the reaction cyclo[CH(SiH)CHCHCHCH]* → cyclo[CH(Si)CHCHCHCH]* + H* on Sc/Si-terminated ScSi(010) (axes c < a < b) was studied in RPBE//rev-vdW-DF2 (remark: not checked against measurements; the program warned about an electronic state), where its reaction energy (each species adsorbed separately) equals -0.22 eV.
the reaction MoOCl4* + B* → MoOCl3* + BCl* on Mo(110) precovered with 23.2 B per nm² (1.12 nm² cell) was studied in harmonic transition-state theory on r2SCAN+rVV10//rev-vdW-DF2 (remark: the same calculation in rev-vdW-DF2 missed its lab check on clean surfaces' barriers; the barrier may be too high, as the path starts above the reactants' lowest state; DFT didn't follow the whole path), where its log10 of the backward rate constant in s⁻¹ (300 °C, per site at unit coverages) equals -12.3.
the aqueous conversion of [MoO2(C2H4NO2)(OH)(H2O)] (distorted octahedral, singlet, ligand bound by 1 O on N and 1 carbonyl O, protonated at amide N) to [MoO2(C2H4NO2)(OH)] (square pyramidal, singlet, ligand bound by 1 O on N and 1 carbonyl O, protonated at amide N) (balanced by liquid water; ligand, in any protonation state: acetohydroxamate) was studied in PBE0-D3(BJ)/SMD//B3LYP-D4 with no outer waters (remark: not checked against measurements), where its standard Gibbs energy change at 25 °C equals -4.1 kJ/mol.
Within HISS, interstitial Pt in alpha-quartz SiO₂ (space group P3₂21, trigonal) (total magnetization (μB): 1 for q = +1, 0 for q = 0) (remark: such values missed their lab check) is found to have a relaxation energy (charge +1, from the geometry of charge 0) of 1.94 eV, a Huang Rhys factor (charge +1, from the geometry of charge 0) of 97, an effective phonon energy (charge +1, along the +1/0 configuration coordinate) of 17 meV, a relaxation energy (charge 0, from the geometry of charge +1) of 1.54 eV, a Huang Rhys factor (charge 0, from the geometry of charge +1) of 72 and an effective phonon energy (charge 0, along the +1/0 configuration coordinate) of 17 meV.
HF-induced Ge–H bond breaking in the SiGe model cluster Ge(SiH₃)₂F–H in water (microsolvated by 3 extra waters, 1 mol/L etchant, associative route) was studied in ωB97M-V/SMD//B3LYP-D4 (remark: this method missed its lab check; the change with temperature is unreliable; ωB97M-V's barriers for Ge and SiGe are far above those from measured etch rates), where its Gibbs energy barrier at 80 °C (largest rise from the reactants or any minimum reached first) equals 131.8 kJ/mol and its log10 of the Eyring rate per bond in s⁻¹ (80 °C, 1 mol/L of etchant) equals -6.6.
the gas-phase dissociative ionization e⁻ + Fe(C4H6)(CO)3 → Fe(CO)3⁺ + 1,3-C4H6 + 2 e⁻ (ligand: butadiene) was studied in B2GP-PLYP-D3(BJ)//ωB97X-D3(BJ) (remark: not checked against measurements), where its thermochemical threshold energy at 0 K equals 10.89 eV.
Within r2SCAN ΔSCF on r2SCAN+rVV10 geometries, a surface Si atom (bonded to H and 2 Si, and to Sn of the adsorbate; 1.5 Å below the adsorbate-free surface's top heavy atom) beside reacted Sn(NMe2)4 (split into C6H19N3Sn (with H from the slab, on Si) and C2H6N (on Si)) on Si(100)-(2×1):H,OH with one of each on every dimer and all OH along the same edge of the row (at a coverage of 0.85/nm²) (remark: its lab check passed, but had no case like this; other products may be lower) is found to have a core-level Si 2p3/2 binding energy (from the vacuum level of the adsorbate-free surface, calibrated to one measured line) of 104.32 eV, a core-level Si 2p3/2 binding-energy shift (relative to the substrate's own line) of 0.75 eV, an initial-state part of the Si 2p3/2 shift (relative to the substrate's own line) of 0.62 eV and a final-state (screening) part of the Si 2p3/2 shift (relative to the substrate's own line) of 0.13 eV.
Within r2SCAN+rVV10, atomic N adsorbed on bare bixbyite Y2O3(111) (surface coverage 0.52 /nm²) is found to have a shortest bond from adsorbate N to surface Y of 2.35 Å and a shortest bond from adsorbate N to surface O of 1.42 Å.